First-principles data

Compound; Symmetry; Functional; Plasma frequency [eV]; Root mean square (RMS) electron velocity on the Fermi surface [×10⁵ m/s]; Product of resistivity and mean free path [×10⁻¹⁶ Ω m²]; Lowest free-carrier plasma energy [eV]; Largest intraband plasma frequency [eV]; Product of bulk resistivity and mean free path (ρ0λ) along the optimal axis [×10⁻¹⁶ Ω m²]
LaNi2Pt3; P6/mmm; r2SCAN; 3.77; 3.57; 13.5; 3.70; 3.91; 12.0
Ti₂Ru; Cmcm; r2SCAN; 4.01; 3.60; 11.9; 3.61; 4.43; 9.19
Mg₈PtCu₂; C2/m; r2SCAN; 6.06; 8.85; 12.5; 5.33; 6.43; 11.3
Nb₂Mn₄Ga₃C₃; C2/c; r2SCAN; 2.30; 2.74; 27.7; 1.85; 2.60; 23.4
Sr₅Sn₄; C2/m; r2SCAN; 1.47; 3.40; 83.7; 0.90; 1.90; 54.3
BaPtAl4Ge2; R-3m; r2SCAN; 3.69; 5.72; 21.9; 3.20; 3.91; 19.5
Nd₃B₂N₄; Immm; r2SCAN; 2.86; 6.27; 39.2; 2.04; 3.21; 31.0
UGa2; P6/mmm; r2SCAN; 2.11; 2.22; 30.1; 1.99; 2.16; 27.8
Zr2Ti3Ir; P63/mmc; r2SCAN; 2.46; 2.09; 19.0; 2.42; 2.54; 18.9
La₆MnBi₂; P6̄2m; r2SCAN+rVV10; 1.65; 2.34; 46.9; 1.44; 2.02; 31.4
Mg₃Zn₂Ga₄; C2/m; r2SCAN; 6.18; 10.1; 13.8; 5.59; 7.06; 11.3
Sc5Zr4Ag; P4/mmm; r2SCAN; 2.91; 2.65; 17.0; 2.14; 3.23; 14.1
Ba₂PtCuAl₄; Amm2; r2SCAN; 3.75; 5.00; 19.0; 2.65; 4.33; 14.8
Sc₆As₃Se₂S; C2/m; r2SCAN; 4.26; 5.87; 16.6; 3.92; 4.56; 15.0
WPt₂Cu; P4/mmm; r2SCAN; 5.89; 6.34; 10.1; 5.43; 6.11; 9.59
La₃Cu₄In₇; C2/m; r2SCAN; 3.21; 4.51; 23.0; 2.49; 3.70; 16.7
Y₄Au₉Al₁₃; P6̄m2; r2SCAN; 3.75; 5.32; 19.9; 3.06; 4.84; 12.1
Y₂Pd₅Cu₂Zn; P4/mbm; r2SCAN; 3.34; 4.39; 21.4; 2.67; 4.38; 13.7
TiCo₆Al; P4/mmm; r2SCAN; 3.71; 3.68; 14.4; 3.14; 3.97; 12.3
La₂Zn₂Al₃; C2/m; r2SCAN; 3.53; 4.92; 21.0; 3.23; 3.71; 18.9
Au₂SnBi; R3m; r2SCAN+rVV10; 7.19; 10.6; 10.5; 6.85; 7.81; 8.98
Ca₂Pd₅Zn₁₂; R3̄m; r2SCAN; 4.45; 5.75; 15.2; 4.05; 5.16; 11.8
LaPtCu₂Ga₂; Cmmm; r2SCAN; 5.26; 5.84; 11.0; 4.56; 6.20; 9.02
YSc₂RhGa₃Ge₂; Amm2; r2SCAN; 2.74; 4.54; 30.8; 2.52; 2.98; 23.3
Nb₂CuAs; P2₁/m; r2SCAN; 2.26; 3.13; 34.8; 1.95; 2.44; 29.6
Sr3Ni4P4; Immm; r2SCAN; 3.14; 3.39; 17.9; 2.44; 3.79; 13.4
Sc₃NiPd₂Sn₃; P6̄2m; r2SCAN; 3.08; 5.21; 27.7; 1.35; 4.98; 11.1
NiFe(BO₃)₂; R3̄; r2SCAN+U; 2.03; 2.84; 34.6; 1.75; 2.16; 31.5
Sr₂NiPt₃Sb₄; P4̄m2; r2SCAN; 3.85; 4.98; 18.6; 2.90; 4.24; 15.0
Ba₂Au₆Ga; P3̄m1; r2SCAN; 4.38; 7.22; 20.0; 3.91; 4.60; 18.9
Ti₂IrN; R3̄m; r2SCAN; 5.35; 4.39; 8.14; 3.16; 6.16; 6.31
Mn2Ru; P63/mmc; r2SCAN; 2.13; 1.66; 20.0; 1.66; 2.33; 16.9